Pt6Ni5P (platinum nickel phosphide) in Immm, orthorhombic, (001) face, 11.5 Å film / BEEF-vdW / work function: 5.4 eV
La3Ag4Sn2Ge2 in C2/m, (110) surface, 19.4 Å film / MACE-MPA-0 (machine-learned potential) / surface energy: 0.9 J/m2
Ag4ZnCdSi2S4Se4 in P1, triclinic / HSE / mean electron effective mass: 0.19 m_e
Co-Pt-Ni-Al compound CoPtNiAl in R3m, rhombohedral, (11-20) face, 4.0 Å film / MACE-MPA-0 (machine-learned potential) / surface energy: 1.7 J/m2